Q: What does SevenNet-l3i5+D3(BJ) (machine-learned potential) give for the (001) surface of FLaO3Se [P21/m, monoclinic] (20.1 Å thick)?
A: The surface energy per unit area is 0.61 J m⁻².

Q: What does GGA-PBEsol give for the (100) surface of CaGePt [Imm2, orthorhombic] (4.3 Å thick)?
A: The surface energy per unit area is 1.06 J m⁻².

Q: What does HSE give for the (110) surface of AgMgSn [F-43m, cubic] (13.7 Å thick) (remark: doubtful: it includes the strain energy of another functional's geometry)?
A: The surface energy per unit area is 0.82 J m⁻².

Task: estimate the HSE12s result for the (110) surface of Sc5SiS4 [I4/m] (11.6 Å film) (remark: doubtful: it includes the strain energy of another functional's geometry).
Answer: surface energy per unit area 0.88 J m⁻²

Q: What does GGA-PBEsol give for the (10-11) surface of BaSi2 [P6/mmm, hexagonal] (8.7 Å thick) (remark: doubtful: the reference from which the result counts may be unsound)?
A: The surface energy per unit area is 0.51 J m⁻².

Q: What does HSE give for the (10-10) surface of AuNiSn6 [R-3, rhombohedral] (3.7 Å thick) (remark: doubtful: it includes the strain energy of another functional's geometry)?
A: The surface energy per unit area is 0.47 J m⁻².

Q: What does GGA-PBEsol give for the (110) surface of ordered Hf0.2Ti0.8C [I4/mmm, tetragonal] (4.4 Å thick)?
A: The surface energy per unit area is 1.98 J m⁻².

Q: What does LDA give for the (100) surface of Pt3Rh [I4/mmm, tetragonal] (9.7 Å thick) (remark: doubtful: it includes the strain energy of another functional's geometry)?
A: The surface energy per unit area is 2.59 J m⁻².

Q: What does GGA-PBEsol give for the (010) surface of O4TiV [P21/m, monoclinic] (9.2 Å thick)?
A: The surface energy per unit area is 0.60 J m⁻².

Q: What does vdW-DF3-opt1 give for the (100) surface of ZrPd2Cu [Pmmn] (6.8 Å film) (remark: doubtful: it includes the strain energy of another functional's geometry)?
A: The surface energy per unit area is 1.81 J m⁻².

Task: estimate the PET-OMAD-S (machine-learned potential) result for the (100) surface of GaIn2SeTe2 [Imm2, orthorhombic] (8.4 Å thick).
Answer: surface energy per unit area 0.34 J m⁻²

Q: What does vdW-DF2 give for the (100) surface of AgLaOSe [P4/nmm, tetragonal] (8.2 Å thick)?
A: The surface energy per unit area is 0.78 J m⁻².